At the SevenNet-l3i5 (machine-learned potential) level, the point defect Rh_Nb in cubic Laves phase NbCo2 (site fraction 1/8) shows a ΔE_sub of -0.37 eV.
At the r²SCAN level, the (010) surface of RbHgF2Br [P21/m] (9.7 Å film) shows an E_vac − E_VBM of 6.49 eV.
At the PBEsol level, TiMnGaC [P63mc, No. 186] (remark: doubtful) shows a largest atomic spin magnetic moment of 0.913 μ_B.
According to vdW-DF, BaNi2Ge [R-3m, No. 166] has an electronic DOS in a window of about ±0.2 eV centered on the Fermi energy of 0.786 states/eV per atom and a mean carrier speed at the Fermi energy of 3.851 10⁵ m/s.
According to r²SCAN, Mn substituting for Cd (next to 1 Se and 3 Te) in Cd2Hg2SeTe3 [Pm] (1 in 8) has an a of 7.879 Å, a lattice constant b of 4.574 Å, a c of 7.905 Å, a mean distance between the dopant and its 4 nearest neighbours of 2.697 Å and a relative change in mean atomic volume of -0.714 %.
According to r²SCAN, the (110) surface of SrY4Rh5 [P4/mmm] (9.6 Å film) (remark: doubtful) has an electronic DOS in a window of about ±0.2 eV centered on the Fermi energy of 0.599 states/eV per atom.
According to r²SCAN, the point defect V_Cr[0] in Ti2CrCN2 [I4mm, No. 107] (cell size N_atoms = 30) (remark: not the ground state) has a mean outward relaxation of the nearest neighbours around the defect of 0.112 Å and a maximum change in position of a host atom of 0.140 Å.
According to TASK, the (110) surface of PtGaAl4 [I41/amd] (4.2 Å film) has a WF of 4.41 eV.
At the HSE06 level, a (10-11)-oriented surface of Mg4Pt2Ag [R-3m, No. 166] (thickness t = 11.5 Å) shows a WF of 3.46 eV.
According to PBEsol, CsKAs2F8 [C2, No. 5] has a volume of 18.9 A^3/atom.
According to r²SCAN, a (001)-oriented surface of CsTiTe2 [C2/c, No. 15] (thickness t = 5.9 Å) has an E_vac − E_VBM of 4.53 eV.
At the PBEsol level, a slab model of the (100) surface of TiPd2Sn (~8 Å thick ({110} of the parent tetragonal lattice), outermost Pd replaced by Ni) shows a WF of 4.12 eV.